Simulation summary

Compound	System	Theory	Binding energy E$_B$ (E$_F$ = 0) [eV]	BE shift [eV]	Initial-state core-level shift [eV]	Relaxation contribution to the binding energy shift [eV]
AlB2-type tantalum diboride	B 1s core level, reference: ZrB2, in space group 191	DFT-r2SCAN	189.02	1.12	1.23	-0.11